Computed values

compound & symmetry & case & theory & calculated energy band gap [eV] & measured \\
\hline
barium strontium oxide (Ba₃Sr₄O₇) & Immm & - & TASK & 3.91 & - \\
GaSe (gallium(II) selenide) & Pnnm & - & DD-RSH-CAM & 2.16 & GaSe (phase not stated): band gap 2.0 eV \\
cesium calcium phosphide (CsCaP) & P4/nmm & at 4 GPa & PBE0 & 3.51 & - \\
MoSTe & C2/m & - & HSE06 & 0.00 & - \\
bismuth molybdenum nitride (BiMoN₃) & Cmcm & -3% biaxial strain in the (001) plane & PBEsol+DMFT & 0.59 & - \\
intermetallic LaLuZrGa₂ & F222 & - & LDA & 0.00 & - \\
lithium aluminum tin oxide (LiAlSn₂O₆) & R3 & - & HSE06 & 4.26 & - \\
strontium silver fluoride (SrAg₆F₈) & R3̄ & -3% uniaxial strain along [1-100] & RS-DDH & 3.22 & - \\
PdPbF6 & R-3 & +2% biaxial strain in the (0001) plane & GW (G0W0 from HSE06) & 5.32 & - \\
MgHg2Te3 & Imm2 & at 4 GPa & DD-RSH-CAM & 1.45 & - \\
barium niobium oxide (Ba₂Nb₂O₇) & C2/m & +1.5% uniaxial strain along [010] & HSE06 & 5.79 & - \\
4H-carborundum & - & +3% biaxial strain in the (10-10) plane & OFR2 & 1.82 & unstrained SiC (4H, P63mc): band gap 3.26 eV (300 K) \\
rubidium potassium scandium sulfide (RbKSc₂S₄) & P6̄m2 & - & DSH & 3.69 & - \\
Ag₄SiGeSe₂S₄ & Cm & - & HISS & 1.52 & - \\
sodium ruthenium bromide (Na₂RuBr₆) & R3̄ & - & r2SCAN+rVV10 & 0.00 & - \\
MgZnSSe & R3m & at 0.5 GPa & PBEsol & 1.58 & - \\